Computed values

rutile tin dioxide in P4_2/mnm, tetragonal, vanadium-on-Sn substitution, charge 0, spin 1/2, about D2h symmetry
functional: r²SCAN on HSE06 geometries
spin population summed over all O atoms: -0.04 electrons
spin population summed over all Sn atoms: 0.04 electrons
spin population summed over all V atoms: 1.01 electrons

an O vacancy with Mg in place of Hf beside it near the interface of amorphous HfO2 on amorphous SiO2, 1.2 Å into the amorphous HfO2 from interface 1
functional: r2SCAN
remark: one site in one model; one charge is only metastable; the glass itself may hold the carrier; a nearby site is lower; a lower state of another sort isn't counted; the same calculation in HSE06 missed its lab check
thermodynamic transition level ε(+1/0) relative to the valence band maximum of amorphous HfO2: -0.78 eV

bare Au(111), ordered monolayer of the amine C4H11N (R-NH2 → RNH2*, R = butyl), 4.58 molecules per nm², 1 per cell
functional: rev-vdW-DF2
remark: without the herringbone reconstruction
count of tail torsion angles in the gauche state: 0 per cell
average number of bonds formed with the substrate: 1 per molecule
N–Au adsorption bond length (N of the molecule, Au of the surface): 2.46 Å

N2H4 adsorbed on hydroxylated monoclinic HfO2(-111), with 2.3 terminal OH, 2.3 bridging OH and 2.3 H2O per nm², coverage 0.76 per nm², intact
functional: r²SCAN+rVV10
remark: not checked against measurements
Ead (negative values indicate attraction to the surface): -1.52 eV